At the r2SCAN level, GeSi<sub>8</sub>C<sub>9</sub> in I-4m2 (temperature: 300) shows a κ<sub>L</sub> along c at 300 K (r2SCAN-BTE) of 217.73 W/m·K. At the r2SCAN level, Nb<sub>2</sub>TiO<sub>6</sub> in P4<sub>2</sub>/mnm shows a modulus of rigidity (G) of 97 GPa and an E-modulus of 257 GPa. At the r2SCAN level, Ag2ZnSiO4 in P21 shows a modulus of rigidity (G) of 18 GPa and an E-modulus of 50 GPa. At the r2SCAN+rVV10 level, LiBe<sub>5</sub>NO<sub>2</sub>F<sub>12</sub> in P1 shows a ΔE<sub>f</sub> of -2.88 eV per atom. At the r2SCAN, harmonic level, 3R-GaCuO<sub>2</sub> (element: Cu) shows a one-dimensional root-mean-square displacement of copper at 298 K from r2SCAN of 0.098 Å. At the r2SCAN level, MgFe2As2 in P-4m2 shows a ΔE<sub>f</sub> of -0.23 eV per atom. According to r2SCAN, CsCl-type LiAg in Pm-3m has a ΔE<sub>f</sub> of -0.16 eV per atom. At the r2SCAN level, MnCoRhGa in F-43m shows a modulus of rigidity (G) of 82 GPa and an E-modulus of 213 GPa. According to PBEsol, the (301) surface of Hf2ReB2 in P4/mbm has a work function Φ of 4.01 eV. At the r2SCAN+rVV10 level, the (201) surface of In4Se3S2 in C2/m shows a work function Φ of 4.78 eV. At the vdW-DF-cx level, Re2AlSi2 in I4/mmm shows a density of 11.30 g/cc, an energy relative to competing phases of 44 meV/atom and a total density of states (TDOS) at E<sub>F</sub> of 0.59 per eV per atom. At the r2SCAN level, NiFe<sub>2</sub>(12-31) surface in P-3m1 shows a work function Φ of 4.21 eV. According to Boltzmann equation in PET-MAD, on a structure that the potential relaxed and DFT didn't, GaLaSbO in R-3m (temperature: 300) has a coherence (tunnelling) conductivity normalised to total κ<sub>L</sub> at 300 K (BTE, MLIP force constants) of 2.53 %, a fractional four-phonon scattering rate Γ<sub>4</sub>/Γ<sub>tot</sub> of heat-carrying phonons at 300 K from the Boltzmann transport equation (BTE) using an ML interatomic potential of 6.5 %, a Λ at κ<sub>cum</sub>/κ<sub>L</sub> = 0.5 (MLP-based phonon BTE, 300 K) of 50.6 nm, an aa component of the lattice thermal conductivity tensor at 300 K (phonon Boltzmann equation, ML interatomic potential) of 6.33 W/m·K, a lattice thermal conductivity along the b axis at 300 K from the Boltzmann transport equation with a machine-learning potential of 6.33 W/m·K and a lattice thermal conductivity along the c axis at 300 K (BTE, MLIP) of 5.24 W/m·K. According to Meep, on r2SCAN with the gap of HSE06, SnMnN<sub>2</sub> in Pna2<sub>1</sub> (gap: HSE06, wavelength: 193, period: 100, width: 30, height: 150) has a WGP extinction ratio at 193 nm of 35.6 dB and a wire-grid polarizer transmittance at 193 nm of 24 %. According to HSE06, BeSiSb2 in I-42d has a computed smallest direct gap of 1.33 eV. At the r2SCAN level, Nb<sub>2</sub>ZrC<sub>3</sub> in I4/mmm shows an electrical resistivity due to phonon scattering at 300 K in the direction of highest conductivity, calculated with r²SCAN of 23.25 μΩ·cm, a ratio of the largest to the smallest principal resistivity calculated with r2SCAN of 1.61, a phonon contribution to the resistivity at 77 K (Ziman formula, r2SCAN meta-GGA) of 4.31 μΩ·cm, a phonon-limited (1/ρ)(dρ/dT) at T = 300 K from r2SCAN of 0.401 % per K, a Drude mean free time of electrons at 300 K from the r2SCAN functional of 4.0 fs and an unscreened plasma frequency ω<sub>p</sub> from the r²SCAN functional of 6.25 eV.